Simulation summary

Task: estimate the HSE06 on r2SCAN+rVV10 geometries result for AlN with dual cation substitution by Zn (8.33%) and Zr (8.33%) in the layered-hexagonal (h-BN-type) phase, layers held planar (clamped to the wurtzite phase's (0001) plane at +3% biaxial strain, one quasi-random Al40Zn4Zr4N48 cell) (remark: not checked against measurements).
Answer: VBM relative to the wurtzite film's VBM (anion-aligned) 0.63 eV and lowest unoccupied eigenvalue with the wurtzite film's set to zero (anion alignment) 0.20 eV

Q: What does HSE06 on r2SCAN+rVV10 geometries give for layered hexagonal (held flat) Al0.75Sc0.25N with Hf on 6.25% of the cation sites and compensating vacancies on 2.08% of the cation sites (clamped to the wurtzite phase's (0001) plane at +1% biaxial strain, one quasi-random Al32Sc12Hf3N48 cell) (remark: not checked against measurements)?
A: The VBM relative to the wurtzite film's VBM (anion-aligned) is 0.68 eV and the lowest unoccupied eigenvalue with the wurtzite film's set to zero (anion alignment) is -0.25 eV.

Q: What does HSE06 on r2SCAN+rVV10 geometries give for planar-constrained hexagonal h-ZnO with 8.33% of the cations replaced by Be (clamped to the wurtzite phase's (0001) plane at 0% biaxial strain, one quasi-random Zn44Be4O48 cell) (remark: not checked against measurements)?
A: The VBM relative to the wurtzite film's VBM (anion-aligned) is 0.19 eV and the lowest unoccupied eigenvalue with the wurtzite film's set to zero (anion alignment) is 0.38 eV.

Task: estimate the HSE06 on r2SCAN+rVV10 geometries result for planar-constrained hexagonal h-AlN with 33.3% of the cations replaced by Y (clamped to the wurtzite phase's (0001) plane at +1% biaxial strain, one quasi-random Al32Y16N48 cell) (remark: not checked against measurements).
Answer: VBM relative to the wurtzite film's VBM (anion-aligned) 0.84 eV and lowest unoccupied eigenvalue with the wurtzite film's set to zero (anion alignment) -0.39 eV

Q: What does HSE06 on r2SCAN+rVV10 geometries give for AlN with dual cation substitution by Mg (8.33%) and Zr (8.33%) in the layered-hexagonal (h-BN-type) phase, layers held planar (clamped to the wurtzite phase's (0001) plane at +1% biaxial strain, one quasi-random Al40Mg4Zr4N48 cell) (remark: not checked against measurements)?
A: The VBM relative to the wurtzite film's VBM (anion-aligned) is 1.06 eV and the lowest unoccupied eigenvalue with the wurtzite film's set to zero (anion alignment) is 0.12 eV.

Q: What does HSE06 on r2SCAN+rVV10 geometries give for AlN with dual cation substitution by Mg (8.33%) and Si (8.33%) in the layered-hexagonal (h-BN-type) phase, layers held planar (clamped to the wurtzite phase's (0001) plane at +3% biaxial strain, one quasi-random Al40Mg4Si4N48 cell) (remark: not checked against measurements)?
A: The VBM relative to the wurtzite film's VBM (anion-aligned) is 0.81 eV and the lowest unoccupied eigenvalue with the wurtzite film's set to zero (anion alignment) is 0.84 eV.